Simulation summary

Compound, Method, Remark, Result
R-3c IrF3(10-14) on Pca21 HfO2(110), r²SCAN+rVV10, -, interfacial work of separation 3.41 J m⁻²; minimum distance across the interface d_min 2.00 Å; interface dipole (ID) 2.38 eV
Cr(110) on Sc-ended ScB2(11−21) (aluminium diboride structure), r²SCAN+rVV10, -, interfacial work of separation 2.76 J m⁻²; Wad (capped at 2γ_metal) 2.76 J m⁻²; Young–Dupré contact angle 97 degrees; interfacial distance 1.91 Å
Li2S(110)/AlInAs2(112) [zincblende (110)] interface, r²SCAN+rVV10, -, interfacial work of separation 1.18 J m⁻²; minimum distance across the interface d_min 2.37 Å; interface dipole (ID) -1.34 eV
MgGeAs2(100)/PtS2(0001) interface, r²SCAN+rVV10, -, interfacial work of separation 0.39 J m⁻²; minimum distance across the interface d_min 2.49 Å; interface dipole (ID) -0.75 eV
Co2AlSi2(11-20)/hexagonal MoS2(0001) interface, r²SCAN+rVV10, this method failed a lab check: work of separation, interfacial work of separation 0.82 J m⁻²
ZnTe(100)/MoO3(100) interface, r²SCAN+rVV10, -, interfacial work of separation 0.31 J m⁻²; minimum distance across the interface d_min 2.04 Å; interface dipole (ID) -1.34 eV
Cu6Sn5(001)/CdTe(110) interface, r²SCAN+rVV10, this method failed a lab check: work of separation, interfacial work of separation 0.73 J m⁻²
TiW(111) [bcc (111)]/Sm2O2Te(103) interface, r²SCAN+rVV10, this method failed a lab check: work of separation, interfacial work of separation 1.83 J m⁻²
Ru(0001)/RhF3(01-12) interface, r²SCAN+rVV10, this method failed a lab check: work of separation, interfacial work of separation 1.92 J m⁻²
P4/mmm FeNi(101) on Pnma GeS(100), r²SCAN+rVV10, this method failed a lab check: work of separation, interfacial work of separation 1.44 J m⁻²
Cu2SiS3(010)/TlF(100) interface, r²SCAN+rVV10, -, interfacial work of separation 0.21 J m⁻²; minimum distance across the interface d_min 3.48 Å; interface dipole (ID) -0.05 eV
Pt(001)/BeAl2O4(100), r²SCAN+rVV10, this method failed a lab check: a work of adhesion's change between two substrates, interfacial work of separation 1.83 J m⁻²; Wad (capped at 2γ_metal) 1.83 J m⁻²; Young–Dupré contact angle 106 degrees